Simulation summary

Mn3FeZn2Al2 [#69] | PBEsol | magnetic moment 1.2 μB/atom
YTi2Ga2(100) surface [#139], t_film = 4.0 Å | PBEsol | magnetic moment 0.5 μB/atom
CoSn, thin (10-10)-oriented layer, roughly 10 Å in thickness, outermost Sn sites occupied by Pb | BEEF-vdW | magnetic moment 0.4 μB/atom
Ag2CrGaF8(010) surface [#65], t_film = 7.6 Å | r2SCAN | magnetic moment 0.2 μB/atom